{"formula": "MnRe3Au4Ga8", "sg": "Fmm2", "xc": "PBEsol+DMFT", "computed energy gap [eV]": 0.00}
{"formula": "VCr2Mn", "sg": "F-43m", "case": "(110) surface, 4.0 Å film", "xc": "r2SCAN+rVV10", "remark": "doubtful: the run may have ended in a false, metastable or unconverged electronic or spin state", "specific surface energy [J/m^2]": 3.40}